Simulation summary

formula, space group, case, method, remark, result
Y3PtIn5, P-62m, "(10-10) surface, 19.2 Å film", DFT (r2SCAN), -, nearest-neighbor distance averaged over all atoms 2.903 angstrom; slab thickness between the outermost nuclei 17.84 angstrom; shortest interatomic distance 2.797 angstrom
(100)-oriented ZrIr₂In surface, "I4/mmm, No. 139", 6.4 Å film, v2-sregTM, -, work function Φ 4.25 eV
(010)-oriented CdZnO₂ surface, "Cmc2₁, No. 36", 19.0 Å film, hybrid DFT (HSE06), -, ionization energy 6.06 eV
(110)-oriented Ca₃Pd₂Au surface, "P4/mmm, No. 123", 7.4 Å film, hybrid DFT (HSE06), -, calculated band gap 0.00 eV
(111)-oriented VCo₃ surface, "Pm3̄m, No. 221", 6.0 Å film, DFT (PBEsol), doubtful, nearest-neighbor distance averaged over all atoms 2.425 angstrom; slab thickness between the outermost nuclei 3.969 angstrom; shortest interatomic distance 2.411 angstrom
(100)-oriented InSnBi surface, "I4mm, No. 107", 7.2 Å film, HSEsol, -, calculated band gap 0.00 eV
Mn3B4, Immm, "(100) surface, 4.4 Å film", SevenNet-l3i5 (machine-learned potential), -, specific surface energy 2.67 J/m2
Y₈Si₅As, "I4̄, No. 82", "neutral Si vacancy (site 1 of 2), 28-atom cell", r2SCAN+rVV10, -, DOS within ~0.4 eV of E_F 0.687 states/eV per atom